HSE06 hybrid DFT gives SrMg3ZnO5 (Cm, monoclinic) (remark: doubtful: it includes the strain energy of another functional's geometry) a ΔE_mix vs. C2/m SrMg4O5 and C2/m SrZn4O5 of -10.92 meV per atom.
DFT-LDA gives SrMgZn3O5 (Cm, monoclinic) (remark: doubtful: it includes the strain energy of another functional's geometry) a ΔE_mix vs. C2/m SrMg4O5 and C2/m SrZn4O5 of -14.75 meV per atom.